DFT results

| crystal | symmetry | system | method | remark | result |
|---|---|---|---|---|---|
| cinnabar HgTe | - | shear strain of +2.4% between the [11-20] and [0001] directions | DFT (PBEsol) | - | lowest optical phonon at the zone centre (negative if imaginary) 21.68 cm⁻¹ |
| orthorhombic Ta$_2$NbAu$_6$Ga$_3$ | Cmmm, #65 | - | DFT (PBEsol) | - | volume 16.8 Å³/atom |
| orthorhombic BaSrPb$_2$Sb$_2$O | Imm2, #44 | - | r2SCAN meta-GGA | - | calculated band gap 0.44 eV |
| hexagonal GaBNAs | P-6m2, #187 | (0001) plane strained biaxially by +0.5% | PET-OMAD-S+D3(BJ) (machine-learned potential) | - | energy relative to the unstrained cell 1.218 meV/atom; mean in-plane stress, positive in tension 2.550 GPa |
| cubic Ba$_2$OsH$_6$ | Fm-3m, #225 | - | DFT (PBEsol) | without LO-TO splitting | top optical phonon 1852 cm-1 |
| tetragonal ZrZn$_2$Ge | I4/mmm, #139 | - | PET-OMAD-S (machine-learned potential) | - | energy of formation -0.35 eV/atom |
| rhombohedral Pb$_2$CdSnS$_4$ | R3m, #160 | - | DFT (PBEsol) | - | calculated band gap 0.29 eV |
| trigonal RbCdInBr$_6$ | P312, #149 | - | r2SCAN meta-GGA | - | lowest optical phonon at the zone centre (negative if imaginary) 36.25 cm⁻¹; mean electronic relative permittivity 3.031; long-wavelength refractive index (mean over directions) 1.741; birefringence (extraordinary less ordinary index) -0.147 |
| cubic VInF$_3$ | Pm-3m, #221 | - | evGW@r2SCAN | - | calculated band gap 3.43 eV |
| hexagonal InSbO$_2$ | P6$_3$/mmc, #194 | - | SevenNet-0 (machine-learned potential) | without LO-TO splitting | top optical phonon 532 cm-1 |
| Mg3CdO4 | P-43m | - | DFT (PBEsol) | - | static permittivity 6.8 |
| monoclinic GaSb | C2/m, #12 | - | PET-OMAD-S (machine-learned potential) | - | volume 28.8 Å³/atom |